Simulation summary

tetragonal Cu2 S2 Sr1 (I4/mmm), substitutional P impurity at the S site (P_S), substitution level 1/10 by r²SCAN -> energy of substitution 1.54 eV
orthorhombic ordered Ge₁.₅Si₁.₅N₄ (Imm2), substitutional Bi impurity at the Ge site (Bi_Ge) (4-fold site), substitution level 1/6 by SevenNet-0 (machine-learned potential) -> energy of substitution 3.50 eV
orthorhombic ordered Nb₀.₅Ta₀.₅Al₃ (Cmmm), substitutional Cd impurity at the Al site (Cd_Al) (site 2 of 3), substitution level 1/24 by GGA-PBEsol -> energy of substitution 1.05 eV
Mg2SnSiN4 (I-4), Bi substituting for Mg (site 2 of 2), 1 in 8 by LAK (remark: doubtful: it includes the strain energy of another functional's geometry) -> energy of substitution 6.33 eV
rhombohedral KO3Br (R3m, No. 160), Rb dopant on a K site, 1 of 7 replaced by AM05 (remark: doubtful: it includes the strain energy of another functional's geometry) -> energy of substitution -0.02 eV
hexagonal Hf1 Ni3 (P6₃/mmc), substitutional Sb impurity at the Hf site (Sb_Hf), substitution level 1/6 by PET-OMat-S (machine-learned potential) -> energy of substitution 1.72 eV
monoclinic Be1 Cd2 Mg2 Te5 (Cm), substitutional As impurity at the Te site (As_Te) (site 3 of 5), substitution level 1/15 by r²SCAN -> energy of substitution 1.81 eV
monoclinic ordered Zr₀.₇₅Ti₀.₂₅Si (Pm), substitutional In impurity at the Si site (In_Si) (site 2 of 4), substitution level 1/16 by rSCAN (remark: doubtful: it includes the strain energy of another functional's geometry) -> energy of substitution 1.85 eV
ThCr2Si2 (I4/mmm), Ta substituting for Th, 1 in 5 by optB88-vdW (remark: doubtful: it includes the strain energy of another functional's geometry) -> energy of substitution 2.90 eV
monoclinic Ca2 Mg1 Si2 Sr1 (P2₁/c), substitutional Ti impurity at the Ca site (Ti_Ca) (8-fold site), substitution level 1/8 by PET-OMat-S+D3(BJ) (machine-learned potential) -> energy of substitution 1.47 eV
hexagonal In2 Mg1 N4 Ti1 (P6̄m2), substitutional Ge impurity at the In site (Ge_In), substitution level 1/8 by DFT-LDA (remark: doubtful: it includes the strain energy of another functional's geometry) -> energy of substitution -0.33 eV
cubic ordered ZnTe₀.₂₅Se₀.₇₅ (P4̄3m), substitutional In impurity at the Zn site (In_Zn), substitution level 1/16 by GGA-PBEsol (remark: doubtful: it includes the strain energy of another functional's geometry) -> energy of substitution 1.02 eV
HfSiS (P4/nmm), Pb substituting for Hf, under -1% of biaxial strain in the (001) plane, 1 in 8 by PET-OMat-S (machine-learned potential) -> energy of substitution 5.06 eV
tetragonal LiGaS₂ (lithium thiogallate) (I4̄2d), substitutional Br impurity at the S site (Br_S), substitution level 1/16 by GGA-PBE -> energy of substitution 1.40 eV
211 MAX phase Zr₂AlC, substitutional B impurity at the C site (B_C), substitution level 1/8 by TPSS (remark: doubtful: it includes the strain energy of another functional's geometry) -> energy of substitution 1.48 eV
monoclinic Al1 As3 In2 (Cm), substitutional Pb impurity at the Al site (Pb_Al), substitution level 1/5 by GGA-PBE (remark: doubtful: it includes the strain energy of another functional's geometry) -> energy of substitution 1.41 eV
Hf3NbN4 (Pm-3m), S substituting for N (next to 6 Hf), 1 in 16 by GGA-PBE (remark: doubtful: it includes the strain energy of another functional's geometry) -> energy of substitution 3.36 eV
trigonal C2 Si1 Ti1 (P3m1), substitutional Al impurity at the Ti site (Al_Ti), substitution level 1/9 by GGA-PBE -> energy of substitution 1.44 eV
rhombohedral C1 N1 Ti2 (R3̄m), substitutional O impurity at the C site (O_C), substitution level 1/7 by SevenNet-l3i5 (machine-learned potential) -> energy of substitution -3.50 eV
BC8 carbon, Sn on a lattice site (Sn_C), substitution level 1/32 by PW91 (remark: doubtful: it includes the strain energy of another functional's geometry) -> energy of substitution 10.21 eV
hexagonal ordered HfRuAs₀.₅P₀.₅ (P6̄), substitutional Si impurity at the As site (Si_As) (next to 6 Hf and 3 Ru), substitution level 1/6 by DFT-LDA -> energy of substitution -0.22 eV
rutile germanium dioxide, substitutional Ga impurity at the Ge site (Ga_Ge), substitution level 1/8 by DFT-LDA -> energy of substitution 1.38 eV
monoclinic As8 B5 Sc3 (Pm), substitutional C impurity at the As site (C_As) (site 8 of 8), substitution level 1/16 by GGA-PBE (remark: doubtful: it includes the strain energy of another functional's geometry) -> energy of substitution 1.76 eV
trigonal Al5 In1 N6 (P31m), substitutional Sn impurity at the Al site (Sn_Al) (site 1 of 2), substitution level 1/15 by PBE+D3(BJ) (remark: doubtful: it includes the strain energy of another functional's geometry) -> energy of substitution 4.99 eV
cubic Mg1 O6 Re1 Sr2 (Fm3̄m), substitutional F impurity at the O site (F_O), substitution level 1/24 by r²SCAN (remark: doubtful: it includes the strain energy of another functional's geometry) -> energy of substitution -0.68 eV
briartite (Cu₂FeGeS₄), substitutional Ga impurity at the Ge site (Ga_Ge), substitution level 1/4 by r²SCAN (remark: doubtful: it includes the strain energy of another functional's geometry) -> energy of substitution -0.94 eV
monoclinic ordered Li₀.₅Na₀.₅AgO (C2/c), substitutional Co impurity at the Li site (Co_Li), substitution level 1/4 by r²SCAN (remark: doubtful: it includes the strain energy of another functional's geometry) -> energy of substitution 2.56 eV
wurtzite indium phosphide, substitutional Pb impurity at the In site (Pb_In), substitution level 1/18 by PET-OMat-S (machine-learned potential) -> energy of substitution 1.24 eV
NbWS4 (P-6m2), V substituting for Nb, 1 in 4 by vdW-DF (remark: doubtful: it includes the strain energy of another functional's geometry) -> energy of substitution 0.47 eV
orthorhombic Mo1 S4 Ta1 (Pmmn), substitutional As impurity at the S site (As_S) (next to 1 Mo and 2 Ta), substitution level 1/16 by optB88-vdW (remark: doubtful: it includes the strain energy of another functional's geometry) -> energy of substitution 2.63 eV
orthorhombic ordered NbAs₀.₅P₀.₅ (Imm2), substitutional C impurity at the As site (C_As), substitution level 1/9 by MACE-MPA-0 (machine-learned potential) -> energy of substitution 2.15 eV
monoclinic ordered Ga₀.₂Al₀.₈Sb (Cm), substitutional Hg impurity at the Al site (Hg_Al) (site 1 of 2), substitution level 1/12 by GGA-PBEsol -> energy of substitution 0.78 eV